crystal	case	theory	remark	common logarithm of an upper bound on the high-pressure-limit reaction probability per collision at 100 °C	common logarithm of an upper bound on the high-pressure-limit reaction probability per collision at 200 °C	common logarithm of an upper bound on the high-pressure-limit reaction probability per collision at 300 °C	common logarithm of an upper bound on the high-pressure-limit reaction probability per collision at 400 °C
gas-phase protolysis Ni(tmeda)Cl2 + CH3CH(CH3)OH → Ni(CH3CH(CH3)O)(tmeda)Cl + HCl	tmeda: tetramethylethylenediamine	collision-limit rate theory on ωB97M-V//ωB97X-D3(BJ)	this method missed its lab check on rates; no saddle was found, and the real rate may be far lower	-15.3	-12.6	-10.8	-9.5
the gas-phase protolysis Hf(NH2)3I + NH3 → Hf(NH2)4 + HI	-	collision-limit rate theory on ωB97M-V//ωB97X-D3(BJ)	this method missed its lab check on rates; no saddle was found, and the real rate may be far lower	-13.4	-10.5	-8.6	-7.2
vapor-phase ligand metathesis of Hf(CH3)F3 with Al(CH3)3 giving Hf(CH3)2F2 and Al(CH3)2F	-	collision-limit rate theory on ωB97M-V//ωB97X-D3(BJ)	not checked against measurements; no saddle was found, and the real rate may be far lower; the pair may be trapped as a complex	-2.4	-1.7	-1.3	-1.0
vapor-phase ligand metathesis of TiH3Cl with AlH3 giving TiH4 and AlH2Cl	-	collision-limit rate theory on ωB97M-V//ωB97X-D3(BJ)	not checked against measurements; no saddle was found, and the real rate may be far lower; the pair may be trapped as a complex	-6.6	-5.3	-4.4	-3.7
gas-phase ligand substitution of RuCl2(CO)3 with SiH3N(CH3)2, giving Ru(N(CH3)2)Cl(CO)3 and releasing SiH3Cl	-	collision-limit rate theory on ωB97M-V//ωB97X-D3(BJ)	not checked against measurements; no saddle was found, and the real rate may be far lower; the pair may be trapped as a complex	-2.1	-1.9	-1.8	-1.8